How well do first-principles methods describe ReAl12 (Im-3)?

Lattice constant a
- measured: 7.527 Å (WAl12 type)
- measured: 7.528 Å (cubic)
- calculated, r²SCAN: 7.481 Å

Density
- measured: 3.97 g/cm³ (X-ray)
- calculated, r²SCAN: 4.04 g/cm³